Simulation summary

At the DFT (r2SCAN) level, an O atom (bonded to 1 In, 1 Ga and 1 Zn; 2.77 Å from the defect) at an O vacancy with one H 3.2 Å away (charge -1; as H on metal; the missing O was bonded to 3 In and 1 Ga; the metals nearest to the vacant site are Zn at 1.4 Å, In at 1.8 Å, In at 2.3 Å, Ga at 3.0 Å and Ga at 3.5 Å) in amorphous InGaZnO4 of low density (5.53 g/cm³) (remark: not checked against measurements; a learned potential made the glass; metals trap two of the electrons, and in HSE06 such forms are almost never as stable as charge +1; includes a lasting rearrangement of the glass; without the cell's charged background, about 0.2 eV higher per unit of positive charge; with the core hole its sign may differ) shows an initial-state O 1s binding-energy shift (relative to its element's mean in the defect-free film) of -0.43 eV and an initial-state O 1s binding-energy shift (relative to the same atom without the defect) of 0.10 eV.